Calculated properties

Formula  Space group  Method  Result
SrCaPdAu  Amm2, No. 38  DFT-r2SCAN  magnitude of the Ca quadrupole coupling constant 0.773 MHz; max. NQR freq. (Ca) 0.161 MHz; principal EFG component Vzz at the Pd site -4.66 ×10²¹ V/m²; electric field gradient asymmetry η at the palladium nucleus 0.31; magnitude of the Pd quadrupole coupling constant 74.4 MHz; max. NQR freq. (Pd) 21.9 MHz
PdIn4  I4/mmm, No. 139  DFT-r2SCAN  magnitude of the In quadrupole coupling constant 208 MHz; max. NQR freq. (In) 34.6 MHz
C17H14CuN3S  P-1, No. 2  r2SCAN+rVV10  magnitude of the S quadrupole coupling constant 35.6 MHz; max. NQR freq. (S) 17.9 MHz
Cu2NbSe4  P-42m, No. 111  r2SCAN+rVV10  magnitude of the Nb quadrupole coupling constant 47.5 MHz; max. NQR freq. (Nb) 7.92 MHz; principal EFG component Vzz at the Se site -11.7 ×10²¹ V/m²; electric field gradient asymmetry η at the selenium nucleus 0.17
BaSrBiO4  I4mm, No. 107  DFT-r2SCAN  magnitude of the Sr quadrupole coupling constant 52.2 MHz; max. NQR freq. (Sr) 8.70 MHz; principal EFG component Vzz at the Bi site -10.6 ×10²¹ V/m²; electric field gradient asymmetry η at the bismuth nucleus 0.00; magnitude of the Bi quadrupole coupling constant 109 MHz; max. NQR freq. (Bi) 18.1 MHz
BaMg2RhZn  P4/mmm, No. 123  DFT-r2SCAN  magnitude of the Zn quadrupole coupling constant 33.6 MHz; max. NQR freq. (Zn) 10.1 MHz
Hf3NiRh2Al3  P-62m, No. 189  DFT-r2SCAN  magnitude of the Ni quadrupole coupling constant 13.9 MHz; max. NQR freq. (Ni) 6.96 MHz; principal EFG component Vzz at the Rh site 16.5 ×10²¹ V/m²; electric field gradient asymmetry η at the rhodium nucleus 0.00; principal EFG component Vzz at the Al site 1.05 ×10²¹ V/m²; electric field gradient asymmetry η at the aluminum nucleus 0.60
Pd2InSb  P-6m2, No. 187  DFT-r2SCAN  magnitude of the In quadrupole coupling constant 163 MHz; max. NQR freq. (In) 27.1 MHz; principal EFG component Vzz at the Sb site 4.00 ×10²¹ V/m²; electric field gradient asymmetry η at the antimony nucleus 0.00; magnitude of the Sb quadrupole coupling constant 52.5 MHz; max. NQR freq. (Sb) 15.8 MHz
Ti9ZnGa2  P4/mmm, No. 123  DFT-r2SCAN  magnitude of the Ga quadrupole coupling constant 1.98 MHz; max. NQR freq. (Ga) 0.990 MHz
La3GaN  Cmcm, No. 63  r2SCAN+rVV10  magnitude of the N quadrupole coupling constant 0.308 MHz; max. NQR freq. (N) 0.234 MHz
Ba2CuZnFe2F14  C2/c  r2SCAN+U  magnitude of the Cu quadrupole coupling constant 126 MHz; max. NQR freq. (Cu) 64.7 MHz; principal EFG component Vzz at the Zn site 3.87 ×10²¹ V/m²; electric field gradient asymmetry η at the zinc nucleus 0.49; magnitude of the Zn quadrupole coupling constant 11.4 MHz; max. NQR freq. (Zn) 3.28 MHz
Zn2GeF6  P-31m, No. 162  DFT-r2SCAN  magnitude of the Ge quadrupole coupling constant 1.08 MHz; max. NQR freq. (Ge) 0.179 MHz; principal EFG component Vzz at the F site -7.57 ×10²¹ V/m²; electric field gradient asymmetry η at the fluorine nucleus 0.38
Ba2Pd4Bi3Sb  P-4m2, No. 115  r2SCAN+rVV10  magnitude of the Sb quadrupole coupling constant 232 MHz; max. NQR freq. (Sb) 69.7 MHz
Sc2ZrNi4Ge4  Immm, No. 71  DFT-r2SCAN  magnitude of the Zr quadrupole coupling constant 2.31 MHz; max. NQR freq. (Zr) 0.652 MHz; principal EFG component Vzz at the Ni site -2.33 ×10²¹ V/m²; electric field gradient asymmetry η at the nickel nucleus 0.50; magnitude of the Ni quadrupole coupling constant 9.12 MHz; max. NQR freq. (Ni) 4.74 MHz
Sr2ZnGa3Al4  P-4m2, No. 115  DFT-r2SCAN  magnitude of the Zn quadrupole coupling constant 15.6 MHz; max. NQR freq. (Zn) 4.69 MHz
Nb2BS MAX phase  -  DFT-r2SCAN  magnitude of the B quadrupole coupling constant 0.237 MHz; max. NQR freq. (B) 0.118 MHz; principal EFG component Vzz at the S site 2.09 ×10²¹ V/m²; electric field gradient asymmetry η at the sulfur nucleus 0.00; magnitude of the S quadrupole coupling constant 3.50 MHz; max. NQR freq. (S) 1.75 MHz